Task: estimate the scattering in proportion to the density of states in r²SCAN with spin-orbit coupling result for K2CuVSe4 [Fddd] (temperature: 300, doping: 20).
Answer: n-type Seebeck coefficient S (n = 10²⁰ cm⁻³, T = 300 K, scattering rate ∝ DOS) -240 μV K⁻¹ and Seebeck coefficient at 300 K and a hole concentration of 10²⁰ cm⁻³ (scattering rate proportional to the DOS) 217 μV K⁻¹

Q: What does scattering in proportion to the density of states in r²SCAN with spin-orbit coupling give for Rb3AuPb4 [Pmmn] (temperature: 300, doping: 20)?
A: The n-type Seebeck coefficient S (n = 10²⁰ cm⁻³, T = 300 K, scattering rate ∝ DOS) is -98 μV K⁻¹ and the Seebeck coefficient at 300 K and a hole concentration of 10²⁰ cm⁻³ (scattering rate proportional to the DOS) is 125 μV K⁻¹.

Task: estimate the scattering in proportion to the density of states in r²SCAN with spin-orbit coupling result for Ca3SbN [Pm-3m] (temperature: 300, doping: 20).
Answer: n-type Seebeck coefficient S (n = 10²⁰ cm⁻³, T = 300 K, scattering rate ∝ DOS) -39 μV K⁻¹ and Seebeck coefficient at 300 K and a hole concentration of 10²⁰ cm⁻³ (scattering rate proportional to the DOS) 18 μV K⁻¹